1. O migration along the hcp Ru (112̄4)[11̄00] symmetric tilt GB: GGA-PBEsol (remark: the same calculation in r2SCAN missed its lab check) energy of the substitutional O above the most stable state of O there 0.79 eV, energy of the interstitial O above the most stable state of O there 0.00 eV
2. H adatom on Si-precovered (2.6 per nm²), Si-terminated NiSi₂(111), surface cell area 1.15 nm²: r²SCAN+rVV10//rev-vdW-DF2 (remark: the same calculation in rev-vdW-DF2 missed its lab check on clean surfaces) formation energy (against H2(g)) -0.51 eV, change in adsorption energy from the clean surface (positive if weaker) -0.10 eV
3. gas-phase silyl group transfer between HfI₄ and Si₂Cl₆ producing Hf(SiCl₃)I₃ and SiCl₃I: PW6B95-D3(BJ)//ωB97X-D3(BJ) (remark: not checked against measurements) activation enthalpy at 298 K (from separated reactants, singlet path) 146.3 kJ/mol
4. amorphous SiO_x network with stoichiometry x = 1.5 (represented by Si₄₄O₆₆), one HF molecule: rev-vdW-DF2 on r²SCAN+rVV10 geometries (remark: not checked against measurements; the glass is a bond-switching model) solution energy at the lowest site (from the free gas, negative if bound, median over 5 cells) -0.49 eV
5. gaseous SiEt(NMe2)2, name: bis(dimethylamido)(ethyl)silicon: G0W0@ωB97X-D3(BJ)//ωB97X-D3(BJ) (remark: not checked against measurements) binding energy of occupied level 7 (counted from the highest, with levels of like energy grouped) 11.1 eV, binding energy of occupied level 8 (counted from the highest, with levels of like energy grouped) 12.2 eV, binding energy of occupied level 9 (counted from the highest, with levels of like energy grouped) 12.4 eV, binding energy of occupied level 10 (counted from the highest, with levels of like energy grouped) 13.0 eV, binding energy of occupied level 11 (counted from the highest, with levels of like energy grouped) 13.7 eV, binding energy of occupied level 12 (counted from the highest, with levels of like energy grouped) 13.8 eV
6. HfO2 (space group Pca21), N on O's site next to interstitial H, charge +1, spin 1/2, on the O site with 3 Hf at a mean 2.10 Å, about C1 symmetry, nucleus: N with 1 H at 1.02 Å and 3 Hf at 2.13 to 2.49 Å, part of the defect and with the most spin: DD-PBE0 on HSE06 geometries (remark: this charge is never the stable one; the electron may be partly the host's own; the sign means little, as η is near 1) quadrupole coupling eQVzz/h of ¹⁴N -4.39 MHz
7. wurtzite aluminum nitride, aluminum–nitrogen divacancy, spin state with total moment 1 μB for defect charge +3 and 0 μB for defect charge +2, metastable form of the defect at charge +2: r²SCAN (remark: the spin is unsure; may be a broken-symmetry spin state; one charge would lose its carrier to a band; such values missed their lab check) emission width at 0 K (electron capture at charge +3) 0.46 eV
8. clean aluminum (111) surface, ordered monolayer of the phosphonic acid C12H27O3P (R-PO(OH)2 → RPO3* + H2, R = dodecyl): r²SCAN+rVV10 on rev-vdW-DF2 geometries (remark: this kind of calculation missed its lab check; at one density or more, the molecules pull a cation off the surface, and may etch it) packing density with the lowest energy per molecule (out of 3.63, 4.15 and 4.84) 4.84 molecules/nm²
9. α-beryllium oxide, complex formed by a vacant oxygen site and the hydrogen interstitial, charge -3, C1 symmetry, atom: the defect's H, with 2 Be as neighbours: r²SCAN bond angle Be-H-Be 86 degrees
10. oxygen-modified ML MoS₂ (2.9 S/nm² replaced, each by 2 O), removal of one surface atom as SO(g), 1.40 nm² surface cell: HSE06//r²SCAN+rVV10 (remark: not checked against measurements; a rebuilt layer, which a real surface needn't reach; an upper bound; this coverage is unstable against its neighbours, or a lower structure was missed) removal energy (at the easiest site found, with any ligands taken from the surface) 1.55 eV
11. Ge(111) whose outermost Ge atoms each hold one H, reaction Ge-H* + WF6 → Ge-WF5* + HF (ligand exchange on a hydrogen-ended surface), 1.25 nm² surface cell: transition-state theory on HSE06-D3(BJ)//r²SCAN+rVV10 with a ωB97M-V cluster correction (remark: not checked against measurements) log10 of the rate of crossing the barrier in s⁻¹ (from the gas at 1 Torr, per free site, 100 °C) -19.7, log10 of the rate of crossing the barrier in s⁻¹ (from the gas at 1 Torr, per free site, 200 °C) -15.2, log10 of the rate of crossing the barrier in s⁻¹ (from the gas at 1 Torr, per free site, 300 °C) -12.2, log10 of the rate of crossing the barrier in s⁻¹ (from the gas at 1 Torr, per free site, 400 °C) -10.1
12. CaO (space group Fm-3m), in shear on (110) along [1-10], other stresses relaxed: r²SCAN (remark: past the first instability in r2SCAN) strain normal to the plane (at 14% shear strain) 2.3 %, strain normal to the plane (at 17.5% shear strain) 3.5 %, strain normal to the plane (at 21% shear strain) 4.9 %, strain normal to the plane (at 24.5% shear strain) 6.4 %, strain normal to the plane (at 28% shear strain) 8.0 %, strain normal to the plane (at 31.5% shear strain) 9.6 %
13. HCN* → CH* + N* on the Mo/Si-terminated (110) surface of tetragonal MoSi₂: rev-vdW-DF2 (remark: not checked against measurements) reaction energy (each species adsorbed separately) -1.21 eV
14. α-alumina, complex formed by a chlorine dopant on an oxygen site and a nitrogen dopant on an oxygen site, charge +1, spin 1/2, about C1 symmetry, nucleus: N with 4 Al at 1.91 to 2.02 Å, part of the defect and with the most spin: HSE06 principal ¹⁴N hyperfine value (smallest in size) -16.2 MHz, principal ¹⁴N hyperfine value (middle in size) -16.4 MHz, principal ¹⁴N hyperfine value (largest in size) 99.7 MHz, core-polarization part of the isotropic ¹⁴N hyperfine coupling -38.0 MHz
15. amorphous 1:1:4 indium-gallium-zinc oxide, O atom (bonded to 1 In, 1 Ga and 2 Zn at 1.87 to 2.14 Å) (the higher in coupling of 2 such), defect-free quenched configuration #5: r²SCAN (remark: such values missed their lab check; a learned potential made the glass) quadrupole coupling C_Q of ¹⁷O 2.98 MHz, field-gradient asymmetry η 0.46
16. a 4-layer stack of WS2 in AbA BcB AbA BaB stacking, sites lettered from the bottom, anions in capitals: optB86b-vdW (remark: not checked against measurements; this method probably binds layers somewhat too strongly) interlayer binding energy (per interface) 25.16 meV/Å²